Computed values

Calculations on a P atom occupying an O lattice site (site 2 of 3) in NaLi₂AsO₄ in Pmn2₁ (1 out of 16) with GGA-PBEsol yield a net spin moment of the cell of 1 μB and a largest spin moment on one atom of 0.397 μB.

With MS1, we obtain for H substituting for O (site 1 of 3) in theta-Al2O3 in C2/m (2.78% H) a net spin moment of the cell of 1 μB and a largest spin moment on one atom of 0.189 μB.